Calculated properties

Compound & Symmetry & Functional & Result \\
\hline
Sr2Pd6CuGe & C2/m & DFT (r2SCAN) & electron occupation of the 4p subshell per germanium atom 2.8; occupied Ge 4p band center relative to the Fermi level -3.56 eV \\
tetragonal LiPaPN & P4/nmm & DFT (r2SCAN) & electron occupation of the 6d subshell per protactinium atom 2.1; occupied Pa 6d band center relative to the valence band maximum -4.17 eV; electron occupation of the 5f subshell per protactinium atom 1.6; occupied Pa 5f band center relative to the valence band maximum -2.38 eV; electron occupation of the 3p subshell per phosphorus atom 4.1; occupied P 3p band center relative to the valence band maximum -2.02 eV \\
orthorhombic AgZn₃ & Cmcm & DFT (r2SCAN) & electron occupation of the 4d subshell per silver atom 9.9; occupied Ag 4d band center relative to the Fermi level -5.53 eV; electron occupation of the 3d subshell per zinc atom 10; occupied Zn 3d band center relative to the Fermi level -7.88 eV \\
tetragonal MoCr₂Ga & P4₂/mmc & DFT (r2SCAN) & electron occupation of the 4p subshell per gallium atom 2.5; occupied Ga 4p band center relative to the Fermi level -3.30 eV \\